{"compound": "FeRhCoSi", "space_group": "F-43m", "method": "MACE-MPA-0 (machine-learned potential)", "cell volume per atom [A^3/atom]": 12.2}